Computed values

Al3ReY2 (10-10) surface (#194) by r²SCAN+rVV10 -> WF 3.20 eV
Bi2FeGd6 (#189) by r2SCAN -> maximum local magnetic moment 7.52 Bohr magnetons, μ0M 2.05 T, absolute DOS spin polarization at EF 44 %, magnetic energy difference ΔE = E_other − EFM (lowest-energy other order) -129 meV per magnetic atom